compound & case & method & remark & segregation energy at the most stable site, relative to the most stable site in bulk Rh (negative = bound) [eV] \\
\hline
fcc Rh Σ7(321)[$\bar{1}$11] symmetric tilt GB with Ag solute & solute concentration per unit boundary area: 1.23 nm⁻² & RPBE & the same calculation in r2SCAN missed its lab check & -0.29 \\